* alpha-quartz SiO2 [P3221], B on Si's site next to a vacancy of O, charge 0, C1 symmetry, local vibrational mode: the 2nd highest of 4: RPBE at r²SCAN's lattice (remark: its lab check passed, but had no case like this) harmonic frequency ω 1298 1/cm
* Si, defect pair of a F interstitial and an O interstitial, charge -1, Cs symmetry, local vibrational mode: the 2nd highest of 2: PBEsol at r²SCAN's lattice ω<sub>harm</sub> (64-site cell, 1 k-point) 644 1/cm